## gaseous Si(OEt)3, name: triethoxosilicon
ωB97X-D3(BJ) results
zero-point vibrational energy: 5.844 eV

## gaseous GaH2(SMe)⁺, doublet, cation of: dihydrido(methanethiolato)gallium
ωB97X-D3(BJ) results
zero-point vibrational energy: 1.408 eV
lowest harmonic wavenumber ν̃_min: 17 cm-1
ω_max (harmonic): 3193 cm-1

## gaseous SiHCl2I⁻, doublet, anion of: dichloroiodosilane
ωB97X-D3(BJ) results
zero-point vibrational energy: 0.319 eV
lowest harmonic wavenumber ν̃_min: 75 cm-1
ω_max (harmonic): 2183 cm-1

## gaseous BH3(CO)⁻, doublet, anion of: carbonyltrihydridoboron
ωB97X-D3(BJ) results
zero-point vibrational energy: 0.935 eV
lowest harmonic wavenumber ν̃_min: 75 cm-1
ω_max (harmonic): 2368 cm-1

## gaseous LaHEt2, name: diethylhydridolanthanum
ωB97X-D3(BJ) results
zero-point vibrational energy: 3.511 eV

## gaseous SiH2F2⁺, doublet, cation of: difluorosilane
ωB97X-D3(BJ) results
zero-point vibrational energy: 0.473 eV
lowest harmonic wavenumber ν̃_min: 277 cm-1
ω_max (harmonic): 2308 cm-1

## gaseous AgI⁺, doublet, cation of: silver monoiodide
ωB97X-D3(BJ) results
zero-point vibrational energy: 0.010 eV
harmonic vibrational frequency: 162 cm-1

## gaseous CClBr2I, name: dibromochloroiodomethane
ωB97X-D3(BJ) results
zero-point vibrational energy: 0.215 eV
lowest harmonic wavenumber ν̃_min: 126 cm-1
ω_max (harmonic): 801 cm-1

## gaseous Mo(tBu)F5, name: (tert-butyl)pentafluoromolybdenum
ωB97X-D3(BJ) results
zero-point vibrational energy: 3.684 eV

## gaseous HfF4(NHMe2)⁺, doublet, in loosely held pieces, cation of: (dimethylamine)tetrafluorohafnium
ωB97X-D3(BJ) results
zero-point vibrational energy: 2.707 eV

## gaseous GaH2(NH3), name: amminedihydridogallium
ωB97X-D3(BJ) results
zero-point vibrational energy: 1.383 eV
lowest harmonic wavenumber ν̃_min: 116 cm-1
ω_max (harmonic): 3631 cm-1

## gaseous AsS2⁻, singlet, anion of: arsenic disulfide
ωB97X-D3(BJ) results
zero-point vibrational energy: 0.077 eV

## gaseous WF5(SMe)⁺, doublet, cation of: pentafluoro(methanethiolato)tungsten
ωB97X-D3(BJ) results
zero-point vibrational energy: 1.389 eV

## gaseous Ta(iPr)F4⁺, doublet, cation of: tetrafluoro(isopropyl)tantalum
ωB97X-D3(BJ) results
zero-point vibrational energy: 2.742 eV

## gaseous NHtBu⁻, singlet, anion of: tert-butylaminyl radical
ωB97X-D3(BJ) results
zero-point vibrational energy: 3.616 eV

## gaseous NiO, name: nickel monoxide
ωB97X-D3(BJ) results
zero-point vibrational energy: 0.056 eV
harmonic vibrational frequency: 906 cm-1

## gaseous NbF5(AsH3), name: (arsine)pentafluoroniobium
ωB97X-D3(BJ) results
zero-point vibrational energy: 0.991 eV

## gaseous Si(OMe)3(OPh)⁺, doublet, cation of: trimethoxy(phenoxy)silane
ωB97X-D3(BJ) results
zero-point vibrational energy: 6.144 eV

## gaseous BaI⁺, singlet, cation of: barium monoiodide
ωB97X-D3(BJ) results
remark: the ion may have a lower form
zero-point vibrational energy: 0.014 eV
harmonic vibrational frequency: 228 cm-1

## gaseous H3PO3⁺, doublet, cation of: phosphonic acid
ωB97X-D3(BJ) results
zero-point vibrational energy: 1.160 eV
lowest harmonic wavenumber ν̃_min: 216 cm-1
ω_max (harmonic): 3776 cm-1

## gaseous InBr3(CO), name: tribromo(carbonyl)indium
ωB97X-D3(BJ) results
zero-point vibrational energy: 0.246 eV
lowest harmonic wavenumber ν̃_min: 34 cm-1
ω_max (harmonic): 2303 cm-1

## gaseous tBu, name: tert-butyl radical
ωB97X-D3(BJ) results
zero-point vibrational energy: 3.189 eV

## gaseous ZnH(tBu)⁻, doublet, anion of: (tert-butyl)hydridozinc
ωB97X-D3(BJ) results
remark: the ion is at best metastable
zero-point vibrational energy: 3.374 eV

## gaseous SiMe3(tBu)⁺, doublet, cation of: (tert-butyl)trimethylsilane
ωB97X-D3(BJ) results
zero-point vibrational energy: 6.327 eV

## gaseous SnF4(C2H4), name: (ethylene)tetrafluorotin
ωB97X-D3(BJ) results
zero-point vibrational energy: 1.691 eV

## gaseous LaCl2(NEtMe), name: dichloro(ethylmethylamido)lanthanum
ωB97X-D3(BJ) results
zero-point vibrational energy: 3.041 eV

## gaseous ZrCl(OH)3, name: chlorotrihydroxozirconium
ωB97X-D3(BJ) results
zero-point vibrational energy: 1.031 eV
lowest harmonic wavenumber ν̃_min: 69 cm-1
ω_max (harmonic): 4022 cm-1

## gaseous C3F3, name: trifluoropropargyl radical
ωB97X-D3(BJ) results
zero-point vibrational energy: 0.588 eV
lowest harmonic wavenumber ν̃_min: 108 cm-1
ω_max (harmonic): 2030 cm-1

## gaseous SiMe2(NMe2)⁺, singlet, cation of: (dimethylamido)dimethylsilicon
ωB97X-D3(BJ) results
zero-point vibrational energy: 4.318 eV

## gaseous ZrCl2Br⁻, singlet, anion of: bromodichlorozirconium
ωB97X-D3(BJ) results
remark: a ground state's spin is unsure
zero-point vibrational energy: 0.067 eV

## gaseous Pd(allyl)F⁻, doublet, anion of: (allyl)fluoropalladium
ωB97X-D3(BJ) results
zero-point vibrational energy: 1.896 eV

## gaseous Ru(allyl)I⁻, doublet, anion of: (allyl)iodoruthenium
ωB97X-D3(BJ) results
zero-point vibrational energy: 1.903 eV